Simulation summary

DLPNO-CCSD(T)/CBS//B3LYP-D4 plus ωB97M-V/SMD solvation run on HF attack on a GeHF2-SiH3 cluster representing SiGe with Ge–Si bond rupture in aqueous medium, reactants plus 3 explicit H2O, etchant conc. 1 M, direct non-adduct route (remark: this method missed its lab check; the change with temperature is unreliable; ωB97M-V's barriers for Ge and SiGe are far above those from measured etch rates) finished: log10 of the Eyring rate per bond in s⁻¹ (80 °C, 1 mol/L of etchant) = -19.0
LC-ωPBE-D3(BJ)/SMD//B3LYP-D4 run on aqueous cleavage of the Si-O bond of Si(OH)3-OAl(OH)3⁻ (a cluster model of a silicate of Al) by HF2⁻, 3 extra explicit H2O, [etchant] = 1 M, associative pathway (remark: this method missed its lab check; the change with temperature is unreliable; continuum solvation is poor at so high a charge; the metal has fewer neighbors than in many solids, so may react far more easily than its film; the metal may hold too few waters; forms with a further bridge, which can be much lower, were left out) finished: log10 of the Eyring rate per bond in s⁻¹ (80 °C, 1 mol/L of etchant) = 1.9
DLPNO-CCSD(T)/CBS//B3LYP-D4 plus ωB97M-V/SMD solvation run on the aqueous cleavage of the Si-O bond of Si(OH)2F-OH by HF2⁻, 3 further explicit waters, etchant at 1 mol/L, associative path (remark: this method missed its lab check; the change with temperature is unreliable) finished: log10 of the Eyring rate per bond in s⁻¹ (80 °C, 1 mol/L of etchant) = 6.0
LC-ωPBE-D3(BJ)/SMD//B3LYP-D4 run on hydrolytic cleavage of the aluminum–oxygen bond of the Al2O3 model compound Al(OH)F(H2O)-OAl(OH)2(H2O) by H2O in an aqueous medium, hydrolytic cleavage in neat water with 3 additional explicit waters (remark: this method missed its lab check; the change with temperature is unreliable; the metal has fewer neighbors than in many solids, so may react far more easily than its film; the metal may hold too few waters; ωB97M-V's barriers on metals are below measured ones; forms with a further bridge, which can be much lower, were left out) finished: log10 of the Eyring rate per bond in s⁻¹ (80 °C, in pure water) = 7.5, log10 of the Eyring rate per bond in s⁻¹ (160 °C, in pure water) = 7.2
LC-ωPBE-D3(BJ)/SMD//B3LYP-D4 run on aqueous cleavage of the Si-N bond of Si(NH2)3-NHSiH3 (a cluster model of silicon nitride) by NH2OH (by its O), 3 extra explicit H2O, [etchant] = 1 M, associative pathway (remark: this method missed its lab check; the change with temperature is unreliable; ωB97M-V's Si-N barriers are far below those from measured etch rates) finished: log10 of the Eyring rate per bond in s⁻¹ (80 °C, 1 mol/L of etchant) = 1.5
PBE0-D3(BJ)/SMD//B3LYP-D4 run on acid hydrolysis of the Si–N bond in the silicon nitride cluster model Si(NHSiH3)3-NH2 by H3O⁺ in aqueous solution, 3 extra explicit H2O, [etchant] = 1 M, associative pathway (remark: this method missed its lab check; the change with temperature is unreliable; ωB97M-V's Si-N barriers are far below those from measured etch rates) finished: log10 of the Eyring rate per bond in s⁻¹ (80 °C, 1 mol/L of etchant) = 7.0, log10 of the Eyring rate per bond in s⁻¹ (160 °C, 1 mol/L of etchant) = 7.2
r2SCAN-D4/SMD//B3LYP-D4 run on aqueous cleavage of the Sb-O bond of Sb(OH)2-OSb(OH)2 (a cluster model of the native oxide of a III-V compound of Sb) by HF with H3O⁺, associative route in 1 M pre-associated etchant with 3 extra explicit solvent waters (remark: this method missed its lab check; the change with temperature is unreliable; rough, as its top isn't a saddle) finished: log10 of the Eyring rate per bond in s⁻¹ (80 °C, 1 mol/L of preassociated etchant) = 7.8
PBE0-D3(BJ)/SMD//B3LYP-D4 run on the aqueous cleavage of the Si-N bond of Si(NH2)(OH)2-NH2 (a cluster model of silicon nitride) by water (helped by H3PO4), 3 further explicit waters, etchant at 1 mol/L, associative path (remark: this method missed its lab check; the change with temperature is unreliable; ωB97M-V's Si-N barriers are far below those from measured etch rates) finished: log10 of the Eyring rate per bond in s⁻¹ (80 °C, 1 mol/L of etchant) = 8.7, log10 of the Eyring rate per bond in s⁻¹ (160 °C, 1 mol/L of etchant) = 9.6
DLPNO-CCSD(T)/CBS//B3LYP-D4 plus ωB97M-V/SMD solvation run on aqueous cleavage of the Si-Si bond of Si(OSiH3)(SiH3)(OH)-SiH3 (a cluster model of silicon with oxygen) by F⁻, 3 extra explicit H2O, [etchant] = 1 M, associative pathway (remark: this method missed its lab check; the change with temperature is unreliable) finished: log10 of the Eyring rate per bond in s⁻¹ (80 °C, 1 mol/L of etchant) = 3.0
PBE0-D3(BJ)/SMD//B3LYP-D4 run on HF2⁻ attack on a SiHF2-GeH3 cluster representing SiGe with Si–Ge bond rupture in aqueous medium, 3 extra explicit H2O, [etchant] = 1 M, associative pathway (remark: this method missed its lab check; the change with temperature is unreliable; ωB97M-V's barriers for Ge and SiGe are far above those from measured etch rates) finished: log10 of the Eyring rate per bond in s⁻¹ (80 °C, 1 mol/L of etchant) = 5.2
LC-ωPBE-D3(BJ)/SMD//B3LYP-D4 run on the aqueous cleavage of the Ge-O bond of GeF3-OSiH3 (a cluster model of SiGe's oxide) by F⁻, 3 further explicit waters, etchant at 1 mol/L, associative path (remark: this method missed its lab check; the change with temperature is unreliable) finished: log10 of the Eyring rate per bond in s⁻¹ (80 °C, 1 mol/L of etchant) = 5.1
PBE0-D3(BJ)/SMD//B3LYP-D4 run on aqueous-phase Si–F bond breaking induced by the OH⁻ ion in Si(SiH3)3–F (model cluster for halogen-etched silicon), no further explicit waters, etchant at 1 mol/L, associative path (remark: this method missed its lab check; the change with temperature is unreliable; with so few waters the separated reactants lie too high, so the etchant seems too reactive) finished: log10 of the Eyring rate per bond in s⁻¹ (80 °C, 1 mol/L of etchant) = 8.0
LC-ωPBE-D3(BJ)/SMD//B3LYP-D4 run on cleavage of the Si–O bond by aqueous F⁻ in the Si(OSiH3)F2-OSiH3 cluster model of SiO2, 3 extra explicit H2O, [etchant] = 1 M, associative pathway (remark: this method missed its lab check; the change with temperature is unreliable) finished: log10 of the Eyring rate per bond in s⁻¹ (80 °C, 1 mol/L of etchant) = 3.0
PBE0-D3(BJ)/SMD//B3LYP-D4 run on the aqueous oxidation of the Ge-Ge bond of GeHF2-GeH3 (a cluster model of germanium) by HO2⁻, 3 further explicit waters, etchant at 1 mol/L, multistep oxidation (remark: this method missed its lab check; the change with temperature is unreliable; ωB97M-V's barriers for Ge and SiGe are far above those from measured etch rates) finished: log10 of the Eyring rate per bond in s⁻¹ (80 °C, 1 mol/L of etchant) = 1.1
PBE0-D3(BJ)/SMD//B3LYP-D4 run on aqueous cleavage of the Ge-N bond of Ge(OH)3-NHGeH3 (a cluster model of germanium oxynitride) by HF2⁻, 3 extra explicit H2O, [etchant] = 1 M, associative pathway (remark: this method missed its lab check; the change with temperature is unreliable) finished: log10 of the Eyring rate per bond in s⁻¹ (80 °C, 1 mol/L of etchant) = 7.0
DLPNO-CCSD(T)/CBS//B3LYP-D4 plus ωB97M-V/SMD solvation run on water-induced Si–Si bond scission in the SiH(SiH3)2-SiH3 cluster model of silicon in aqueous solution, in neat water with 3 additional explicit waters, direct route without adduct formation (remark: this method missed its lab check; the change with temperature is unreliable) finished: log10 of the Eyring rate per bond in s⁻¹ (80 °C, in pure water) = -11.5, log10 of the Eyring rate per bond in s⁻¹ (160 °C, in pure water) = -8.4
PBE0-D3(BJ)/SMD//B3LYP-D4 run on the aqueous cleavage of the Si-N bond of SiH(NH2)2-NHSiH3 (a cluster model of hydrogen-rich nitride or polysilazane) by HF with H3O⁺, 3 further explicit waters, etchant at 1 mol/L, its parts already together, associative path (remark: this method missed its lab check; the change with temperature is unreliable; probably overstates the barrier, as another protonated group would leave first; ωB97M-V's Si-N barriers are far below those from measured etch rates) finished: log10 of the Eyring rate per bond in s⁻¹ (80 °C, 1 mol/L of preassociated etchant) = 9.5
PBE0-D3(BJ)/SMD//B3LYP-D4 run on rupture of the silicon-silicon bond in SiH(OSiH3)(SiH3)-SiH3 (a molecular model of native oxide on Si) on attack by the HF2⁻ ion in water, 3 extra explicit H2O, [etchant] = 1 M, associative pathway (remark: this method missed its lab check; the change with temperature is unreliable; rough, as its top isn't a saddle) finished: log10 of the Eyring rate per bond in s⁻¹ (80 °C, 1 mol/L of etchant) = -1.3
r2SCAN-D4/SMD//B3LYP-D4 run on aqueous cleavage of the Si-N bond of Si(OSi(OH)3)(OH)2-NHSiH3 (a cluster model of nitride with silica on it) by F⁻, 3 extra explicit H2O, [etchant] = 1 M, associative pathway (remark: this method missed its lab check; the change with temperature is unreliable; ωB97M-V's Si-N barriers are far below those from measured etch rates) finished: log10 of the Eyring rate per bond in s⁻¹ (80 °C, 1 mol/L of etchant) = 5.7
r2SCAN-D4/SMD//B3LYP-D4 run on aqueous cleavage of the Si-O bond of Si(OH)-O at a corner of the cage Si4O6, whose other corners bear H (a cluster model of SiO2) by water, neat H₂O, associative path, 3 added explicit H₂O (remark: this method missed its lab check; the change with temperature is unreliable) finished: log10 of the Eyring rate per bond in s⁻¹ (80 °C, in pure water) = 4.0, log10 of the Eyring rate per bond in s⁻¹ (160 °C, in pure water) = 3.9
ωB97M-V/C-PCM//B3LYP-D4 run on the aqueous cleavage of the Si-Ge bond of Si(GeH3)2F-GeH3 (a cluster model of SiGe) by HF, 3 further explicit waters, etchant at 1 mol/L, associative path (remark: this method missed its lab check; the change with temperature is unreliable; ωB97M-V's barriers for Ge and SiGe are far above those from measured etch rates) finished: log10 of the Eyring rate per bond in s⁻¹ (80 °C, 1 mol/L of etchant) = -2.1
LC-ωPBE-D3(BJ)/SMD//B3LYP-D4 run on aqueous cleavage of the B-N bond of B(NH2)(OH)-NHB(NH2)2 (a cluster model of boron nitride) by OH⁻, 3 extra explicit H2O, [etchant] = 1 M, associative pathway (remark: this method missed its lab check; the change with temperature is unreliable) finished: log10 of the Eyring rate per bond in s⁻¹ (80 °C, 1 mol/L of etchant) = -2.3
ωB97M-V/C-PCM//B3LYP-D4 run on the aqueous cleavage of the Si-H bond of Si(SiH3)3-H (a cluster model of silicon) by HCl, 3 further explicit waters, etchant at 1 mol/L, its parts already together, direct path with no adduct (remark: this method missed its lab check; the change with temperature is unreliable) finished: log10 of the Eyring rate per bond in s⁻¹ (80 °C, 1 mol/L of preassociated etchant) = -4.0
LC-ωPBE-D3(BJ)/SMD//B3LYP-D4 run on the aqueous cleavage of the Si-C bond of Si(OH)3-CH2SiH3 (a cluster model of SiC or SiCO) by water, 3 further explicit waters, in pure water, associative path (remark: this method missed its lab check; the change with temperature is unreliable) finished: log10 of the Eyring rate per bond in s⁻¹ (80 °C, in pure water) = -17.2, log10 of the Eyring rate per bond in s⁻¹ (160 °C, in pure water) = -13.4
r2SCAN-D4/SMD//B3LYP-D4 run on aqueous reaction in which water splits the Si-O bond of the Hf-silicate cluster Si(OH)3-OHf(OH)3, neat H₂O, associative path, 3 added explicit H₂O (remark: this method missed its lab check; the change with temperature is unreliable; the metal has fewer neighbors than in many solids, so may react far more easily than its film; the metal may hold too few waters; forms with a further bridge, which can be much lower, were left out) finished: log10 of the Eyring rate per bond in s⁻¹ (80 °C, in pure water) = 2.2, log10 of the Eyring rate per bond in s⁻¹ (160 °C, in pure water) = 4.0
DLPNO-CCSD(T)/CBS//B3LYP-D4 plus ωB97M-V/SMD solvation run on aqueous SiF3-CH(SiH3)2 + OH⁻ reaction (Si-C bond broken, SiC or SiCO cluster model), 3 extra explicit H2O, [etchant] = 1 M, associative pathway (remark: this method missed its lab check; the change with temperature is unreliable) finished: log10 of the Eyring rate per bond in s⁻¹ (80 °C, 1 mol/L of etchant) = -5.7
PBE0-D3(BJ)/SMD//B3LYP-D4 run on cleavage of the Si–N bond of the silicon nitride cluster model Si(NH2)3-NHSi(NH2)3 by HF in aqueous solution, 3 extra explicit H2O, [etchant] = 1 M, associative pathway (remark: this method missed its lab check; the change with temperature is unreliable; probably overstates the barrier, as another protonated group would leave first; ωB97M-V's Si-N barriers are far below those from measured etch rates) finished: log10 of the Eyring rate per bond in s⁻¹ (80 °C, 1 mol/L of etchant) = 5.4
LC-ωPBE-D3(BJ)/SMD//B3LYP-D4 run on aqueous cleavage of the B-O bond of [B(OH)F2-OSiH3]⁻ (a cluster model of borosilicate glass) by water (helped by H3PO4), 1 M etchant, +3 explicit H2O, dissociative route (remark: this method missed its lab check; the change with temperature is unreliable) finished: log10 of the Eyring rate per bond in s⁻¹ (80 °C, 1 mol/L of etchant) = -0.2, log10 of the Eyring rate per bond in s⁻¹ (160 °C, 1 mol/L of etchant) = 0.4
r2SCAN-D4/SMD//B3LYP-D4 run on aqueous cleavage of the In-O bond of In(OH)2(H2O)-OGa(OH)2(H2O) (a cluster model of an oxide of In, Ga, Zn or Sn, such as IGZO or ITO) by HF with H3O⁺, 3 extra explicit H2O, [preassociated etchant] = 1 M, via initial coordination of the entering group to the metal (remark: this method missed its lab check; the change with temperature is unreliable; the metal has fewer neighbors than in many solids, so may react far more easily than its film; the metal may hold too few waters; ωB97M-V's barriers on metals are below measured ones; forms with a further bridge, which can be much lower, were left out) finished: log10 of the Eyring rate per bond in s⁻¹ (80 °C, 1 mol/L of preassociated etchant) = 5.3
PBE0-D3(BJ)/SMD//B3LYP-D4 run on H3PO4 attack on a SiF3-OSi(OH)3 cluster representing SiO2 with Si–O bond rupture in aqueous medium, 3 extra explicit H2O, [etchant] = 1 M, associative pathway (remark: this method missed its lab check; the change with temperature is unreliable) finished: log10 of the Eyring rate per bond in s⁻¹ (80 °C, 1 mol/L of etchant) = 4.3, log10 of the Eyring rate per bond in s⁻¹ (160 °C, 1 mol/L of etchant) = 3.6
r2SCAN-D4/SMD//B3LYP-D4 run on the aqueous oxidation of the Ge-H bond of GeH(GeH3)2-H (a cluster model of germanium) by HO2⁻, 4 further explicit waters, etchant at 1 mol/L, one-step oxidation (remark: this method missed its lab check; the change with temperature is unreliable; B3LYP-D4 and ωB97M-V disagree, so the saddle may be misplaced; ωB97M-V's barriers for Ge and SiGe are far above those from measured etch rates) finished: log10 of the Eyring rate per bond in s⁻¹ (80 °C, 1 mol/L of etchant) = 0.9
r2SCAN-D4/SMD//B3LYP-D4 run on the aqueous cleavage of the Si-N bond of Si(NHSiH3)3-NH2 (a cluster model of silicon nitride) by HF, 3 further explicit waters, etchant at 1 mol/L, associative path (remark: this method missed its lab check; the change with temperature is unreliable; ωB97M-V's Si-N barriers are far below those from measured etch rates) finished: log10 of the Eyring rate per bond in s⁻¹ (80 °C, 1 mol/L of etchant) = 9.3